Simulation summary

CoPtSe4 (P2/c) by HSE (remark: doubtful: it includes the strain energy of another functional's geometry) => energy relative to the P2/m ordering -0.412 meV per atom
eta-Mn3N2, ferromagnetic (100) planes stacked antiferromagnetically by GGA-PBEsol => theoretical bandgap 0.00 eV
Fe2Co (I4/mmm) by AM05 => density of electronic states g(E) within roughly 0.2 eV on either side of the Fermi level 0.566 states/eV per atom, mean Fermi speed 4.365 10⁵ m/s, spin polarization near the Fermi level -45.33 %, max. atomic spin moment m_s 2.574 μ_B
GaSe2 (P1), uniaxial strain ε = +0.8% along [100] by M08-HX => theoretical E_g (direct) 4.075 eV
ordered InGaSn0.5Ge0.5Se3 (Amm2), biaxially strained by +1.5% in the (001) plane by r²SCAN => density of electronic states g(E) within roughly 0.4 eV on either side of the Fermi level 0.372 states/eV per atom, elastic strain energy 3.055 meV per atom, average in-plane stress (tensile positive) 1.260 GPa
RbCrTeO6 (P312), at a pressure of 15 GPa by M06-2X => max. atomic spin moment m_s 1.370 μ_B
BaGa2Se2Te2 (Cccm) by WC => atomic volume 31.6 A^3/atom
BaSr2Ca3 (P4/mmm), biaxially strained by -2% in the (100) plane by r2SCAN+D3(BJ) => density of electronic states g(E) within roughly 0.2 eV on either side of the Fermi level 1.350 states/eV per atom, elastic strain energy -0.268 meV per atom, average in-plane stress (tensile positive) -0.020 GPa